Computed values

LaScO2Te (I4mm) by LDA (remark: without LO-TO splitting) => top zone-centre optical mode 486 cm⁻¹
zinc blende MgSe (F-43m), (111) in-plane biaxial strain of +2.25%, no out-of-plane cell relaxation by r²SCAN (remark: without LO-TO splitting) => top zone-centre optical mode 258 cm⁻¹
SrAgIn2Ge (I4mm) by PBEsol (remark: without LO-TO splitting) => top zone-centre optical mode 205 cm⁻¹
MgPb4S5 (R-3m) by r²SCAN (remark: without LO-TO splitting) => top zone-centre optical mode 285 cm⁻¹
LiAgB2Se4 (I-4), on the lattice of LiAgB2S4 by HSE06 (remark: without LO-TO splitting) => top zone-centre optical mode 727 cm⁻¹
Al2Ru (I4/mmm) by MACE-MPA-0 (machine-learned potential) (remark: without LO-TO splitting) => top zone-centre optical mode 419 cm⁻¹
YbCo2 (Fd-3m), +3% biaxial strain in the (001) plane, other dimensions held by r²SCAN (remark: without LO-TO splitting) => top zone-centre optical mode 220 cm⁻¹
ZrSc2O (P63/mmc) by HSE06 (remark: without LO-TO splitting) => top zone-centre optical mode 354 cm⁻¹